Crystal & Symmetry & Case & Theory & Result \\
\hline
monoclinic Al$_{6}$AgCuNi$_{4}$ & C2/m & - & MS1 & formation energy -0.52 eV/atom \\
tetragonal Ga$_{5}$FeHf & P4/mmm & -3.6% [100] uniaxial strain, lateral dimensions fixed & HSE06 hybrid DFT & lowest optical phonon at the zone centre (negative if imaginary) 101.7 cm⁻¹ \\